Computed values

Q: What does PBEsol give for Cu4CdSn3Bi4 (P-43m)?
A: The N(E) within ~0.4 eV of E$_{F}$ is 0.399 states/eV per atom.

Task: estimate the PBEsol result for monoclinic Co$_{4}$Mn$_{2}$PdPt$_{2}$ (C2/m).
Answer: mass per unit volume 12.38 g/cm3, average distance from each atom to its closest neighbor 2.519 Å, unit cell dimension a 11.09 Å, unit-cell edge length b 3.629 Å, lattice constant c 5.925 Å and angle between the a and c axes of the conventional cell 108.5 °

Task: estimate the HSE06 result for the (100) surface plane of orthorhombic SrSeO$_{3}$ (strontium selenite) (Pnma) (t$_{film}$ = 18.7 Å).
Answer: surface energy γ 0.25 J/m2

Task: estimate the PBEsol result for the (001) surface plane of rutile vanadium(IV) oxide (t$_{film}$ = 4.2 Å).
Answer: magnetic moment per atom 0.11 μB/atom

Q: What does r2SCAN+SOC give for substitutional zinc on the copper site (Zn$_{Cu}$) in cubic Ca$_{3}$Cu$_{4}$Ga$_{4}$ (I$\bar{4}$3m) (1 out of 16) (remark: doubtful: it includes the strain energy of another functional's geometry)?
A: The substitutional energy is 0.01 eV.

Task: estimate the HSE06 result for the (11$\bar{2}$0) surface plane of hexagonal LuO$_{2}$Rb (P6$_{3}$/mmc) (t$_{film}$ = 5.1 Å).
Answer: calculated bandgap energy 2.50 eV

Task: estimate the HSE06 result for substitutional bromine on the selenium site (Br$_{Se}$) (site 1 of 4) in trigonal Bi$_{4}$GeSe$_{7}$ (P$\bar{3}$m1) (1 out of 21).
Answer: calculated maximum bandgap in the neighbourhood of the Fermi energy 0.452 eV and calculated highest occupied to lowest unoccupied eigenvalue gap 0.000 eV

Task: estimate the r²SCAN result for a freestanding sheet of monoclinic GeI$_{4}$Pb (C2/m) (2-layer slab).
Answer: E$_{vac}$ − E$_{VBM}$ 6.27 eV

Q: What does AM05 give for a (100)-oriented slab of F$_{6}$MnNaRb$_{2}$ (approximately 12 Å thick, with Br on the outermost F sites)?
A: The N(E) within ~0.2 eV of E$_{F}$ is 0.165 states/eV per atom, the electron spin polarization in an energy window around E$_{F}$ is 77.43 % and the largest local spin magnetic moment μ$_{spin}$ is 3.953 μB.

Q: What does r²SCAN give for the (100) surface plane of orthorhombic Al$_{2}$Au$_{3}$ (Pnma) (t$_{film}$ = 17.9 Å)?
A: The surface energy γ is 1.32 J/m2.

Task: estimate the HSE06 result for neutral oxygen in an interstitial position (O$_{i}$) in triclinic HfNiZn$_{11}$ (P$\bar{1}$) (pure-element reservoirs, 26-atom supercell) (remark: doubtful: it includes the strain energy of another functional's geometry).
Answer: E$_{f}$ -1.04 eV

Q: What does PBEsol give for substitutional titanium on the scandium site (Ti$_{Sc}$) in tetragonal In$_{3}$LaSc$_{2}$ (P4/mmm) (1 out of 8)?
A: The N(E) within ~0.4 eV of E$_{F}$ is 0.862 states/eV per atom.